DFT results

| Crystal | Space group | System | Functional | Remark | Result |
|---|---|---|---|---|---|
| GaNi2Y2 | Immm, No. 71 | - | mBEEF | - | D(E) averaged from about 0.2 eV below to about 0.2 eV above EF 0.638 states/eV per atom |
| Al(110) surface | I4/mmm, No. 139 | 16.0 Å film | optB86b-vdW | doubtful | D(E) averaged from about 0.2 eV below to about 0.2 eV above EF 0.416 states/eV per atom |
| Ba5Mg | C2/m, No. 12 | - | mBEEF | - | D(E) averaged from about 0.2 eV below to about 0.2 eV above EF 1.388 states/eV per atom |
| CoIr2Zn | R3m, No. 160 | - | DFT-HSE06 | - | D(E) averaged from about 0.2 eV below to about 0.2 eV above EF 0.410 states/eV per atom; spin polarization near EF 8.19 %; highest spin magnetic moment among all atomic sites 2.180 Bohr magnetons |
| MgRh5Zn4(110) surface | P4/mmm, No. 123 | 6.4 Å film | HISS | - | D(E) averaged from about 0.2 eV below to about 0.2 eV above EF 0.485 states/eV per atom |
| AlInSr6 | I4/mmm, No. 139 | - | rMS-RPBEl | - | D(E) averaged from about 0.2 eV below to about 0.2 eV above EF 0.881 states/eV per atom |
| SnTe5 | - | (100) film, about 11 Å thick, with S for the outermost Te | DFT-r2SCAN | - | D(E) averaged from about 0.2 eV below to about 0.2 eV above EF 0.483 states/eV per atom |
| Ta2W | Cmcm | - | DFT-PBEsol | - | D(E) averaged from about 0.2 eV below to about 0.2 eV above EF 0.842 states/eV per atom |
| Sc3Pt3CuGe2 | P-62m | (10-10) surface, 17.0 Å film | r²SCAN+SOC | - | D(E) averaged from about 0.2 eV below to about 0.2 eV above EF 0.529 states/eV per atom |
| AuTa | - | (101) film, about 12 Å thick ({111} on the underlying cubic axes) | DFT (LDA) | - | D(E) averaged from about 0.2 eV below to about 0.2 eV above EF 0.696 states/eV per atom |
| C2Nb3P2Ti | P3m1, No. 156 | - | DFT-PBEsol | - | D(E) averaged from about 0.2 eV below to about 0.2 eV above EF 0.271 states/eV per atom; Hill shear modulus 153.6 GPa; Young's modulus (Voigt–Reuss–Hill average) 377.5 GPa; stiffness matrix element C11 388.0 GPa; stiffness matrix element C12 121.2 GPa; stiffness matrix element C13 167.5 GPa |
| Cu2Ni2Ru(11-20) surface | R-3m, No. 166 | 6.4 Å film | WC | - | D(E) averaged from about 0.2 eV below to about 0.2 eV above EF 1.103 states/eV per atom; spin polarization near EF -20.88 %; highest spin magnetic moment among all atomic sites 0.470 Bohr magnetons |
| Al4Cr(101) surface | I4/m, No. 87 | 12.1 Å film | r²SCAN+SOC | - | D(E) averaged from about 0.2 eV below to about 0.2 eV above EF 0.489 states/eV per atom; highest spin magnetic moment among all atomic sites 3.132 Bohr magnetons; largest orbital moment magnitude on any atom 0.009 Bohr magnetons |
| GeLa2Pd2 | P4/mbm, No. 127 | - | vdW-DF3-opt1 | - | D(E) averaged from about 0.2 eV below to about 0.2 eV above EF 0.633 states/eV per atom |
| Zr4VN4 | I4/m | (101) surface, 7.6 Å film | rev-vdW-DF2 | - | D(E) averaged from about 0.2 eV below to about 0.2 eV above EF 0.763 states/eV per atom |
| AuMoV2 | P4/mmm, No. 123 | - | DFT-r2SCAN | - | D(E) averaged from about 0.2 eV below to about 0.2 eV above EF 1.072 states/eV per atom; mean Fermi velocity ⟨vF⟩ 2.732 10⁵ m/s |